the gas-phase dissociative ionization e⁻ + Hguan → (CH3)2NC(NH)NCH(CH3)2⁺ (rearranged) + iPr + 2 e⁻, parent molecule: N,N'-diisopropyl-N'',N''-dimethylguanidine; B2GP-PLYP-D3(BJ)//ωB97X-D3(BJ) (remark: this method's mean absolute error is over its lab check's limit); thermodynamic threshold (T = 0 K) 8.68 eV
a-Ta₂O₅ (4.7 OH/nm²), reaction O-H* + HfCl4 → O-HfCl3* + HCl, surface cell area 1.27 nm²; r²SCAN+rVV10 (remark: one patch of a glass that a learned potential made; the slab has a lower form); QTAIM charge of the reacting O atom at the transition state -1.24 e; QTAIM charge of the reacting H atom at the transition state 0.48 e; QTAIM charge of the reacting Hf atom at the transition state 2.56 e; QTAIM charge of the reacting Cl atom at the transition state -0.55 e
diamond cubic silicon, pair made of a substitutional Ga dopant and an interstitial C atom, charge 0, spin 1/2, about C2v symmetry, nucleus: Si with 1 C at 1.82 Å and 3 Si at 2.33 to 2.46 Å, 1.82 Å from the atom with the most spin, mean of 2 alike; PBEsol on HSE06 geometries (remark: the isotropic part lacks core polarization); Si-29 contact hyperfine constant 18.0 MHz; b(²⁹Si) (A∥ = a + 2b) 0.15 MHz
a 6-atom Mo cluster on bare α-MoO3(010), lowest form found, unreacted with the surface; r²SCAN+rVV10 (remark: this method missed its lab check; an atom lies within the surface; a larger cell may hold a lower, longer shape); binding energy per atom relative to isolated adatoms (positive = bound) 0.03 eV; detachment energy of one atom to an isolated adatom -0.39 eV; E_f/atom, referenced to the bulk metal 1.14 eV; E_bind per atom, free-atom reference (positive = stable) 4.85 eV; energy cost of dividing into two surface-bound clusters with 4 and 2 atoms -1.15 eV; energy cost of dividing into two surface-bound clusters with 3 and 3 atoms -1.44 eV
zirconium monosilicide (No. 63), off-stoichiometric, +0.2 at.% Zr; RPBE + transition-state theory with r²SCAN vibrations (remark: the same calculation in r2SCAN missed its lab check on diffusion in compounds; a lower path may exist); Ea of Si net-transport diffusivity (not tracer) at 300 °C, ∥ c 1.01 eV; log10 D_Si (cm²/s) at 100 °C, ∥ c, net transport, not tracer -17.1; log10 D_Si (cm²/s) at 300 °C, ∥ c, net transport, not tracer -12.3; log10 D_Si (cm²/s) at 400 °C, ∥ c, net transport, not tracer -11.0
short-circuited TiB₂(0001)/AlN(0001)/TiB₂(0001) capacitor with a wurtzite film and Ti-terminated electrodes, film thickness 8 cation planes, AlB₂-type TiB₂ electrodes strained to the film, sharp interfaces, single domain, plane index increasing in the direction of P; r²SCAN+rVV10 (remark: not checked against measurements); layer-resolved density of states at EF for cation layer 7 0.0019 per eV per cation; layer-resolved density of states at EF for cation layer 8 0.0050 per eV per cation
cubic Laves phase Ni₂Sc, r²SCAN geometry; GGA-PBEsol; ρ₀λ figure of merit in the constant-mean-free-path approximation 14.4 ×10⁻¹⁶ Ω m²
gas-phase reaction Sn(NHtBu)4 → Sn(NH2)(NHtBu)3 + Me2C=CH2; PBE0-D3(BJ) (remark: not checked against measurements); enthalpy of activation, ΔH‡, at T = 298 K for one step 256.9 kJ/mol; ΔS^‡ for one step at 298 K, 1 bar -7 J/(mol K)
Mo(110) surface with a 1/2 ML (2×1) oxygen overlayer in threefold sites, surface Mo atom (bonded to O and 10 Mo, and to Br of the adsorbate; 1.1 Å below the adsorbate-free surface's top heavy atom) beside reacted HBr (split into Br (on Mo) and H (on Mo)), adsorbate coverage of 0.89 per nm²; r²SCAN on r²SCAN+rVV10 geometries (remark: other products may be lower); ground-state Bader charge of Mo 0.46 e; net Bader charge of the core-ionized molybdenum atom, core-hole charge included 0.01 e
Co (P63/mmc), free-standing 0.46 nm diameter [2-1-10] nanowire, 4 atoms per repeat; GGA-PBEsol (remark: this method missed its lab check on elements' work functions); workfunction ϕ 4.37 eV
gas-phase dissociative ionization e⁻ + EtPO3H2 → PO(OH)2 + C2H5⁺ + 2 e⁻, parent molecule: ethylphosphonic acid; ωB97M-V//ωB97X-D3(BJ) (remark: not checked against measurements); thermodynamic threshold (T = 0 K) 11.90 eV
aqueous-phase [Hg(NH₃)(H₂O)₅]2+, singlet with an octahedral ligand arrangement; B3LYP-D4/C-PCM with 12 explicit outer waters; mean Hg–N(ammine) distance 2.123 Å; average mercury–water bond length 2.621 Å; number of solute–H···OH₂ hydrogen bonds to the outer waters 12; no. of H-bonds accepted from outer H₂O 4
beta-Si3N4 (P63/m), Si on N's site next to interstitial O, in its lowest form at each charge; HSE06 (remark: not checked against measurements); (-1/-3) charge transition level above the VBM at -1.5% hydrostatic volume change 4.769 eV; (-1/-3) charge transition level above the VBM at +1.5% hydrostatic volume change 4.911 eV; (-1/-3) charge transition level above the VBM at -2% biaxial strain in the (001) plane 4.663 eV; (-1/-3) charge transition level above the VBM at +2% biaxial strain in the (001) plane 4.966 eV; CTL (-1/-3) from the valence band edge at -1% strain, [100] uniaxial loading, most favourable orientation 4.747 eV; CTL (-1/-3) from the valence band edge at +1% strain, [100] uniaxial loading, most favourable orientation 4.778 eV
(001)-oriented polar orthorhombic HfO₂ (space group Pca2_1) between short-circuited (110)-oriented molybdenum electrodes, 8 cation planes thick, bcc Mo strained to fit the film, abrupt single-domain model, polarization counted from cubic fluorite, planes counted from the interface that the polarization points away from; r²SCAN+rVV10 (remark: not checked against measurements); layer-resolved density of states at EF for cation layer 7 0.0079 per eV per cation; layer-resolved density of states at EF for cation layer 8 0.19 per eV per cation
cyclo[CH₂CHCHCH₂CHCHCHCH]* → cyclo[CH₂CHCHCHCHCHCHCH]* + H* on Cu(111); harmonic transition-state theory on RPBE//rev-vdW-DF2 (remark: the reactant is unbound in this method, so this means little); decadic logarithm of the forward rate coefficient in s⁻¹ at 200 °C 8.5; decadic logarithm of the forward rate coefficient in s⁻¹ at 300 °C 9.4; decadic logarithm of the forward rate coefficient in s⁻¹ at 400 °C 10.1
NH₂(ads) layer on ScSi(010) (Sc/Si-term., c < a < b), supercell area of 1.16 nm²; optB88-vdW//rev-vdW-DF2 (remark: not checked against measurements); mean formation energy per adsorbate at 0.9 per nm², against NH₃(g) and H₂(g) -1.48 eV; mean formation energy per adsorbate at 3.4 per nm², against NH₃(g) and H₂(g) -1.49 eV; mean formation energy per adsorbate at 5.2 per nm², against NH₃(g) and H₂(g) -1.34 eV; mean formation energy per adsorbate at 6.9 per nm², against NH₃(g) and H₂(g) -1.25 eV
gas-phase reaction GeH3(NEt2) → GeH4 + EtN=CHMe; PBE0-D3(BJ); size of the imaginary frequency along the reaction coordinate at the transition state 905 cm⁻¹; interatomic distance between carbon and hydrogen in the transition state, for the bond that breaks 2.023 Å; interatomic distance between germanium and nitrogen in the transition state, for the bond that breaks 1.998 Å; forming Ge-H bond length in the transition state 1.908 Å
lone manganese atom on a free-standing one-layer 1T-SnS₂ membrane with one missing S atom in the top face, relaxed adsorption geometry, approach from above, periodic sheet of 47 atoms; HSE06+rVV10 on r²SCAN+rVV10 geometries; HOMO energy relative to the vacuum level on the atom's side -5.77 eV; absolute LUMO level on the vacuum scale, atom side -4.64 eV
amorphous phase of In-Ga-Zn-O with 1:3:2 cation stoichiometry, O atom (bonded to 1 Ga and 2 Zn at 1.83 to 1.96 Å), pristine, quenched model 2; r²SCAN (remark: such values missed their lab check; a learned potential made the glass); ¹⁷O quadrupolar coupling constant C_Q 5.06 MHz; EFG tensor asymmetry 0.86
aqueous conversion of [Ta(SO3)(OH)3(H2O)] (distorted octahedral, singlet, ligand bound by 2 O) to [Ta(SO3)(OH)3(H2O)2] (octahedral, singlet, ligand bound by 1 O), balanced by liquid water; ligand, in any protonation state: sulfite; LC-ωPBE-D3(BJ)/SMD//B3LYP-D4 with no outer waters (remark: not checked against measurements); standard Gibbs free energy change at 25 °C 23.5 kJ/mol
gaseous Mo(C2H4)(CO)4, name: tetracarbonyl(ethylene)molybdenum; ωB97M-V without VV10//ωB97X-D3(BJ) (remark: not checked against measurements); mean static electronic polarizability volume α′ 20.0 Å³
H-transfer step from adsorbed CH₂CCCHCHC to the Ir(211) surface, CH₂CCCHCHC* → CHCCCHCHC* + H*; RPBE//rev-vdW-DF2; forward activation barrier from the adsorbed reactant 0.70 eV
gas-phase reaction Si(CH3)2(N(CH3)2)2 + Si(OH)(OSiH3)3 → Si(CH3)2(N(CH3)2)(OSi(OSiH3)3) + HN(CH3)2, second reactant: a molecular model of a lone silanol; surface modeled: silica; r²SCAN-D4//ωB97X-D3(BJ) (remark: not checked against measurements; part of the path wasn't followed, so the barrier may be higher); enthalpy barrier at 298 K with respect to the free reactants on the singlet potential energy surface 17.3 kJ/mol
host O atom near the interface of a-SiO₂ on a-InGaZnO₄, 4.3 Å into the amorphous InGaZnO4 from interface 2, total charge +1, reaction: O-H → H on another O, sought towards the channel's middle; HISS (remark: one path at one site in one model; not checked against measurements); forward activation energy 0.42 eV
4H-silicon carbide, Al incorporated on the C sublattice, 4H, hexagonal carbon site, -1 charge state, electron-phonon scattering neglected, isotropic average; r²SCAN + T-matrix and Boltzmann transport (remark: this method missed its lab check on dopants that give free carriers; the defect's scattering is probably a little low; rough, as it's largely extrapolated to long waves); 300 K lattice thermal conductivity at a defect density of 1E21 cm-3 91.2 W/(m·K)
α-cristobalite SiO₂(101) with a single-silanol density of 4.9 nm⁻², band of the rock of CH3 bonded to C (mixed with the bend of CH bonded to two C and Hf; the higher in wavenumber of 2 such; 3 modes per cell) at the reacting site after the step O-H* + Hf(MeCp)2Me(OMe) → O-Hf(MeCp)2(OMe)* + CH4, 1.6 nm² surface cell; r²SCAN+rVV10 (remark: the product may have lower forms); relative weight of the specified vibration in the band 50 %
vacuum-separated ZrO₂ (100) slab containing 6 cation planes and constructed from the antipolar orthorhombic structure (space group Pbca), hkl in the 10.1 × 5.3 × 5.1 Å cell setting, 2 H₂O/27 Å² adsorbed on each face; LDA on r²SCAN+rVV10 geometries (remark: the same calculation in r2SCAN+rVV10 missed its lab check); surface energy γ (mean of both faces, relative to the crystal and free H2O at 0 K) -0.42 J/m²; adsorption energy per H₂O relative to the bare film (negative if favorable) -1.983 eV
a-InGaZnO₄ at a low density of 5.53 g/cm³, O atom (of a hydroxyl; neighbours Zn at 2.09 Å (which has 4 O), In at 2.11 Å (5 O), In at 2.27 Å (5 O); H at 0.970 Å; 0.97 Å from the defect) at an O vacancy holding two H (charge +2; as one H on metal and a hydroxyl; the missing O was bonded to 1 In, 1 Ga and 1 Zn; nearest metals Zn at 1.9 Å, In at 2.1 Å, Ga at 2.7 Å, Zn at 3.4 Å and Zn at 3.4 Å); r²SCAN (remark: such values missed their lab check; a learned potential made the glass); ¹⁷O quadrupolar coupling constant C_Q -6.71 MHz; EFG tensor asymmetry 0.53
vanadium on W's site beside an adatom of H in free-standing monolayer 2H-WSe2; HSE06 (remark: the same atoms are lower as another defect; such sites, shapes and spins missed their lab check); M_tot (spin only, q = +1) 1 Bohr magnetons; minimum V–Se distance for defect charge +1 2.45 Å; Bader charge of the V atom in charge state +1 1.28 e; minimum H–Se distance for defect charge +1 1.48 Å; z(H) − z(outer atomic plane), charge state q = +1 1.28 Å; Bader charge of the H atom in charge state +1 -0.01 e
product complex of the gas-phase reaction Hf(CH3O)3Cp + SiH3OH → Hf(OSiH3)(CH3O)2Cp + CH3OH, singlet; second reactant: a molecular model of a lone silanol, in its smallest model; surface modeled: silica; ωB97X-D3(BJ); Hf–O separation for the bond that undergoes scission in the reaction 2.40 Å; MBO(Hf–O) for the bond broken during the reaction 0.34; H–O separation for the bond that undergoes scission in the reaction 3.31 Å; MBO(H–O) for the bond broken during the reaction 0.00; Hf-O bond distance (bond that forms during the reaction) 2.01 Å; MBO of the Hf–O bond that forms in the reaction 0.84
N_O in amorphous In-Ga-Zn-O (In:Ga:Zn = 4:1:1), in place of an O atom that was bonded to four In atoms at 2.05, 2.18, 2.26 and 2.46 Å; r²SCAN (remark: a learned potential made the glass; not checked against measurements, and a related check on crystals missed; a single hole may be bound too weakly; one site in one model); charge-state transition level (1+/0) under the CBM 0.38 eV; charge-state transition level (0/1-) under the CBM -0.09 eV; charge-state transition level (1+/0) referenced to the VBM 0.77 eV; charge-state transition level (0/1-) referenced to the VBM 1.24 eV
Ca-V co-doped h-BN-like AlN (4.17% Ca, 2.08% V of cation sites), constrained to be planar, zero pressure, one Al₄₅Ca₂VN₄₈ SQS; r²SCAN+rVV10 (remark: not checked against measurements); E − Ewz 200.6 meV per formula unit